Simulation summary

Within PBEsol, Cr substituting for Mn in MnBi2S4 (space group I41/amd) (1 in 4) is found to have a lattice constant a of 7.838 angstrom, a c of 11.11 angstrom, an average distance from the impurity site to the 4 nearest atoms of 2.299 angstrom and a volumetric strain based on volume per atom of -0.443 %.
Mo6TlS8 (space group R-3) was studied in r2SCAN, where its lattice constant a equals 9.312 angstrom and its c equals 11.71 angstrom.
Pb_In in Zr-Zn-In compound Zr3ZnIn2 (space group P4/mmm, No. 123) (substituted fraction x = 1/18) was studied in r2SCAN, where its lattice constant a equals 3.121 angstrom, its c equals 12.80 angstrom, its average distance from the impurity site to the 12 nearest atoms equals 3.171 angstrom and its volumetric strain based on volume per atom equals 0.246 %.
Within r2SCAN, In6N2P3As (space group Cm, No. 8) is found to have a lattice constant a of 6.858 angstrom, a cell length b of 11.96 angstrom and a c of 6.891 angstrom.
the gold aluminum sulfide AuAlS2 (space group P2/c, No. 13) was studied in HSE06, where its lattice constant a equals 6.956 angstrom, its cell length b equals 3.549 angstrom, its c equals 6.152 angstrom, its calculated density equals 6.353 g/cm^3, its mean nearest-neighbour distance equals 2.346 angstrom and its β (conventional cell) equals 97.47 °.
the Ca-Pt-Pd-Zn compound Ca2Pt3PdZn4 (space group P-4m2, No. 115) was studied in r2SCAN, where its lattice constant a equals 4.171 angstrom and its c equals 10.58 angstrom.
Within r2SCAN, Cd_Ca (site 3 of 3) in 5H-CaAlSi (substituted fraction x = 1/15) is found to have a lattice constant a of 4.180 angstrom, a c of 22.01 angstrom, an average distance from the impurity site to the 12 nearest atoms of 3.230 angstrom and a volumetric strain based on volume per atom of -0.035 %.
Cd2GeSe4 (space group I-4) was studied in HSE06, where its lattice constant a equals 5.753 angstrom and its c equals 11.60 angstrom.
Au_Pt in hafnium platinum germanide Hf6PtGe2 (space group P31m, No. 157) (substituted fraction x = 1/6) was studied in r2SCAN, where its lattice constant a equals 7.544 angstrom, its c equals 3.596 angstrom, its average distance from the impurity site to the 6 nearest atoms equals 2.721 angstrom and its volumetric strain based on volume per atom equals 0.211 %.
Mg2HfTi3O10 (space group Cm) was studied in HSE06, where its lattice constant a equals 9.855 angstrom, its cell length b equals 3.791 angstrom and its c equals 10.08 angstrom.
Within r2SCAN, Pt_Ru in Ba-Ru-In compound BaRuIn3 (space group R-3m, No. 166) (substituted fraction x = 1/7) is found to have a lattice constant a of 7.342 angstrom, a c of 8.989 angstrom, an average distance from the impurity site to the 6 nearest atoms of 2.626 angstrom and a volumetric strain based on volume per atom of 0.303 %.
I_S in In3Se2S (space group C2/m, No. 12) (substituted fraction x = 1/6) was studied in r2SCAN+D3(BJ), where its lattice constant a equals 11.98 angstrom, its cell length b equals 4.113 angstrom, its c equals 13.35 angstrom, its average distance from the impurity site to the 3 nearest atoms equals 3.079 angstrom and its volumetric strain based on volume per atom equals -1.064 %.